Computed values

formula; space group; case; theory; remark; result
4H-SiC; -; carbon self-interstitial; HSE06; -; FWHM at 300 K of the luminescence from electron capture by a centre of charge +1 0.56 eV
RbYbS2; R-3m; (10-11) surface, ending in half a plane of S over half a plane of Yb, half a plane of S and Rb; r²SCAN+rVV10; -; surface formation energy 0.71 J m-2
Al1 F5 Sr1; P21/c, no. 14; fluorine self-interstitial, under the most favorable growth conditions for the defect; r²SCAN with HSE06 band edges; -; "E_form at the VBM (q = +1) 0.89 eV; E_form at the VBM (q = 0) 1.68 eV; E_form at the VBM (q = -1) 4.70 eV"
Nb1 S4; C2/c, no. 15; neutral niobium vacancy, at the Nb-rich extreme; r²SCAN+rVV10; -; formation enthalpy 5.22 eV
Te1 Zn1; -; migration of the nitrogen interstitial, 1- charge state; CCSD(T) embedded in RPA+; "The final single points moved r2SCAN's barrier by +0.13 eV, so it depends on the k-points, or on which electronic state a run finds; this method missed its lab check"; 3D migration barrier 0.86 eV
SrO2; I4/mmm; (105) surface, ending in half a plane of SrO2 over SrO2, from the bulk band edges; HSE06; -; E_vac − E_CBM 0.43 eV
Au1 Ca5 Pt4(100) surface; P4/mmm, no. 123; terminated by 4 Pt (out of Pt4Au) over 5 Ca and, on the other side, terminated by Au (out of Pt4Au) over 5 Ca; r2SCAN; -; "mean surface excess energy per unit area 1.48 J m-2; azimuthally averaged mean surface stress (tensile > 0) -0.9 N/m"
Ag1 As1 O6 Te1; P-31c, no. 163; molybdenum atom occupying an arsenic lattice site; HSE06; -; "ε(+/0) − E_v 0.66 eV; E_c − ε(+/0) 1.44 eV"